DFT results

Within transition-state theory on r2SCAN+rVV10 (no better than guessing on published processes), the initial uptake of HfCl4 after the inhibitor (dimethylamino)trimethylsilane (100 Pa; a full layer wherever it stays) on bare copper(111) versus amorphous HfO<sub>2</sub>, OH coverage 6.7 nm⁻² (precursor at 10 Pa) (remark: this method missed its lab check on sticking probabilities; first steps on ideal surfaces, not a film's selectivity; one patch of a glass that a learned potential made; the limits are for a further step that takes 1 s or no time; this approach missed its lab check on selectivity; uptake on HfO2 may be too high) is found to have a lower limit of log10 of the uptake rate on Cu(111) over that on HfO2 (150 °C) of -3.0, a lower limit of log10 of the uptake rate on Cu(111) over that on HfO2 (250 °C) of -5.5, a upper limit of log10 of the uptake rate on Cu(111) over that on HfO2 (150 °C) of 1.3 and a upper limit of log10 of the uptake rate on Cu(111) over that on HfO2 (250 °C) of 3.0.